Computed values

At the optPBE-vdW level, HfSb2 in I4/mcm (remark: doubtful: it includes the strain energy of another functional's geometry) shows a formation energy of -0.37 eV atom⁻¹.
At the r2SCAN+rVV10 level, the (001) facet of Ti3Cu2O in P4_132 (6.6 Å film) shows a surface energy γ of 2.45 J/m2.